Calculated properties

clean m-HfO2(001), N atom (bonded to 2 C and Hf, and to Hf of the surface; N-C 1.47 Å, N-Hf 2.29 Å, N-surface Hf 2.22 Å) of intact adsorbed HfCp(NMe2)3, 0.95 nm⁻² coverage by HSE06 ΔSCF on r2SCAN+rVV10 geometries (remark: its lab check passed, but had no case like this; the surface is metastable, as it has a lower form; partly dissociated, with a bond stretched by over 18%; a bond of the surface opens) => N 1s binding energy (referenced to the vacuum level of the adsorbate-free surface, calibrated to one measured line) 403.28 eV
bare β-Si3N4 (10-10) surface, surface N atom (bonded to 3 Si; 2.0 Å below the adsorbate-free surface's top heavy atom) beside reacted ZrCl4 (split into Cl2Zr (on N and Si) and 2 × Cl (on Si)), 0.76 nm⁻² coverage by r2SCAN ΔSCF on r2SCAN+rVV10 geometries (remark: its lab check passed, but had no case like this; other products may be lower) => N 1s binding energy (referenced to the vacuum level of the adsorbate-free surface, calibrated to one measured line) 403.68 eV, N 1s relative binding energy (substrate line set to zero) 0.17 eV, initial-state contribution to the N 1s core-level shift relative to the substrate peak 0.35 eV, N 1s XPS shift due to final-state effects, measured from the substrate's own peak -0.18 eV